Simulation summary

r²SCAN+rVV10 gives SbSiSe₃ (space group R3̄) an electric field gradient (EFG) Vzz at antimony nuclei of 3.77 ×10²¹ V/m², a Sb-site field-gradient asymmetry parameter of 0.00, a magnitude of CQ(Sb) of 49.6 MHz, a position of the highest-frequency peak in the antimony NQR spectrum of 14.9 MHz, an electric field gradient (EFG) Vzz at silicon nuclei of -3.27 ×10²¹ V/m² and a Si-site field-gradient asymmetry parameter of 0.00.

r²SCAN gives CaRh₂As₂ (space group I4/mmm) an electric field gradient (EFG) Vzz at arsenic nuclei of 10.2 ×10²¹ V/m², an As-site field-gradient asymmetry parameter of 0.00, a magnitude of CQ(As) of 76.9 MHz and a position of the highest-frequency peak in the arsenic NQR spectrum of 38.5 MHz.

r²SCAN gives alpha-gadolinium molybdate an electric field gradient (EFG) Vzz at gadolinium nuclei of -5.53 ×10²¹ V/m², a Gd-site field-gradient asymmetry parameter of 0.34, a magnitude of CQ(Gd) of 170 MHz and a position of the highest-frequency peak in the gadolinium NQR spectrum of 86.6 MHz.

r²SCAN gives K₃LiZn₂H₈ (space group P3̄m1) an electric field gradient (EFG) Vzz at lithium nuclei of -0.015 ×10²¹ V/m², a Li-site field-gradient asymmetry parameter of 0.00, a magnitude of CQ(Li) of 0.015 MHz, a position of the highest-frequency peak in the lithium NQR spectrum of 0.007 MHz, an electric field gradient (EFG) Vzz at zinc nuclei of -4.04 ×10²¹ V/m² and a Zn-site field-gradient asymmetry parameter of 0.00.

r²SCAN+rVV10 predicts that C₁₇H₁₅ClO (space group P1̄) has an electric field gradient (EFG) Vzz at oxygen nuclei of -17.3 ×10²¹ V/m², an O-site field-gradient asymmetry parameter of 0.13, a magnitude of CQ(O) of 10.7 MHz, a position of the highest-frequency peak in the oxygen NQR spectrum of 3.20 MHz, an electric field gradient (EFG) Vzz at chlorine nuclei of 33.9 ×10²¹ V/m² and a Cl-site field-gradient asymmetry parameter of 0.13.

r²SCAN predicts that InTa₄S₈ (space group P6₃/mmc) has an electric field gradient (EFG) Vzz at indium nuclei of -4.31 ×10²¹ V/m², an In-site field-gradient asymmetry parameter of 0.00, a magnitude of CQ(In) of 80.5 MHz and a position of the highest-frequency peak in the indium NQR spectrum of 13.4 MHz.

r²SCAN predicts that MgZr₃Mn₂ (space group P4/mmm) has an electric field gradient (EFG) Vzz at magnesium nuclei of -1.53 ×10²¹ V/m², a Mg-site field-gradient asymmetry parameter of 0.00, a magnitude of CQ(Mg) of 7.37 MHz, a position of the highest-frequency peak in the magnesium NQR spectrum of 2.21 MHz, an electric field gradient (EFG) Vzz at manganese nuclei of -2.12 ×10²¹ V/m² and a Mn-site field-gradient asymmetry parameter of 0.00.

r²SCAN gives Ti₂Mn₃Ge (space group P6₃/mmc) an electric field gradient (EFG) Vzz at titanium nuclei of -1.52 ×10²¹ V/m², a Ti-site field-gradient asymmetry parameter of 0.58, a magnitude of CQ(Ti) of 9.07 MHz, a position of the highest-frequency peak in the titanium NQR spectrum of 1.87 MHz, an electric field gradient (EFG) Vzz at manganese nuclei of -3.62 ×10²¹ V/m² and a Mn-site field-gradient asymmetry parameter of 0.61.

r²SCAN gives Pd₃Pt₄Ge (space group I4/mmm) an electric field gradient (EFG) Vzz at germanium nuclei of -2.03 ×10²¹ V/m², a Ge-site field-gradient asymmetry parameter of 0.00, a magnitude of CQ(Ge) of 9.61 MHz and a position of the highest-frequency peak in the germanium NQR spectrum of 1.60 MHz.

r²SCAN gives LaPtZnGa₂ (space group Imm2) an electric field gradient (EFG) Vzz at lanthanum nuclei of 10.2 ×10²¹ V/m², a La-site field-gradient asymmetry parameter of 0.17, a magnitude of CQ(La) of 50.7 MHz, a position of the highest-frequency peak in the lanthanum NQR spectrum of 10.8 MHz, an electric field gradient (EFG) Vzz at zinc nuclei of 3.37 ×10²¹ V/m² and a Zn-site field-gradient asymmetry parameter of 0.24.

r²SCAN gives LaSeS (space group I4/mmm) an electric field gradient (EFG) Vzz at sulfur nuclei of -3.06 ×10²¹ V/m², a S-site field-gradient asymmetry parameter of 0.00, a magnitude of CQ(S) of 5.14 MHz and a position of the highest-frequency peak in the sulfur NQR spectrum of 2.57 MHz.

r²SCAN+rVV10 gives Fr2UO2S2 (space group C2/m) an electric field gradient (EFG) Vzz at francium nuclei of 11.4 ×10²¹ V/m², a Fr-site field-gradient asymmetry parameter of 0.80, an electric field gradient (EFG) Vzz at uranium nuclei of 47.1 ×10²¹ V/m², a U-site field-gradient asymmetry parameter of 0.75, an electric field gradient (EFG) Vzz at oxygen nuclei of 0.94 ×10²¹ V/m² and an O-site field-gradient asymmetry parameter of 0.85.